DFT results

We ran r²SCAN on LiNbO3-type zinc metagermanate and found that its static dielectric constant is 18.0. We ran r2SCAN+U and HSE06 on Ca<sub>2</sub>CrO<sub>3</sub>(PO<sub>4</sub>) (Cm) and found that its static dielectric constant is 9.1. When Ca2MnTaO6 (P21/m) is calculated with r2SCAN+U and HSE06, the static dielectric constant is 25.8. When pyrite-type iron diselenide is calculated with r²SCAN, the static dielectric constant is 21.9. As measured, ZnSnP2 (sphalerite, F-43m) has a static permittivity of 10.8. When zinc tin phosphide (P-4m2) is calculated with r²SCAN, the static dielectric constant is 12.9. We ran r²SCAN on BaBi<sub>2</sub>Al<sub>2</sub>O<sub>7</sub> (R32) and found that its static dielectric constant is 11.5. We ran r2SCAN and r2SCAN+rVV10 on Bi<sub>4</sub>SnSe<sub>7</sub> (P-3m1) and found that its static dielectric constant is 82.0. When Mg<sub>2</sub>Zn<sub>3</sub>SeS<sub>4</sub> (I-4m2) is calculated with r²SCAN, the static dielectric constant is 7.8.